[r2SCAN meta-GGA] Ba3P2F4 (C222): density = 4.32 g/cm³, energy above competing phases = 34 meV/atom, cohesive energy = 4.91 eV/atom
[r2SCAN meta-GGA] In2RuO5 (C2/m): calculated band gap = 0.0 eV
[r2SCAN meta-GGA] Fe2Al2Si3 (C2/m): volume = 14 Å³ per atom
[DFT (PBEsol)] Mg2V3Mo6N12 (P-31m): formation energy = -0.8 eV per atom
[HSEsol] Cs2NaBiBr6 (Fm-3m): calculated band gap = 3.8 eV
[r2SCAN meta-GGA] Mn3Co3Ga2 (Pmmm): volume = 13 Å³ per atom
[r2SCAN meta-GGA] AlHf2O3 (P1): magnetic moment = 0.0 μB per atom
[r2SCAN meta-GGA] Ba5Zr2P3 (I4/mmm): density = 4.11 g/cm³, energy above competing phases = 120 meV/atom, cohesive energy = 4.04 eV/atom, states at Fermi level = 0.43 per eV per atom
[r2SCAN meta-GGA] Zn3BN3 (R-3): formation energy = -0.4 eV per atom
[r2SCAN meta-GGA] HfO2 (P-31m): magnetic moment = 0.0 μB per atom
[r2SCAN meta-GGA] zircon-type ScPO4: bulk modulus = 171 GPa
[r2SCAN meta-GGA] Zr2Si (P-62m): formation energy = -0.8 eV per atom; vs observed: Zr2Si (tetragonal, I4/mcm): formation enthalpy = -208.5 kJ/mol
[r2SCAN+rVV10] AsF (P21): calculated band gap = 1.8 eV
[PBEsol+DMFT at 600 K with a fixed double counting] HfNb2Fe6Sn3 (Immm), double counting: fixed, bands: pbesol, kelvin: 600: magnetic ions' share of the states at the poorer edge of the gap by DMFT, taken as 0 if there is no gap or a wide band sets it = 0.00 %
[r2SCAN+U] ZnMn4O5 (I-4): formation energy = -1.9 eV per atom
[r2SCAN meta-GGA] CuSc2TaN4 (Pbcn): formation energy = -1.5 eV per atom